alpha-Al₂O₃ (space group No. 167), pair made of Cu at an interstitial site and N at the O position (Cuᵢ–N_O), charge -1, spin 1/2, about C1 symmetry, nucleus: Al with 5 O at 1.79 to 2.08 Å and 1 Cu at 2.12 Å, with the most spin | DD-PBE0 on HSE06 geometries (remark: this charge is never the stable one) | quadrupole coupling eQVzz/h of ²⁷Al -20.5 MHz | net spin on the atom (in its Voronoi cell) 0.271 electrons
wurtzite AlN (space group No. 186), Sn at the Al position (Sn_Al), charge 0, spin 1/2, about Cs symmetry, nucleus: Al with 4 N at 1.88 to 1.91 Å, 3.0 Å from the atom with the most spin, mean of 2 alike | HSE (remark: this charge is never the stable one) | quadrupole coupling eQVzz/h of ²⁷Al -2.25 MHz | field-gradient asymmetry η 0.60 | net spin on the atom (in its Voronoi cell) 0.026 electrons | net s spin on the atom (in its PAW sphere) -0.001 electrons | net d spin on the atom (in its PAW sphere) 0.002 electrons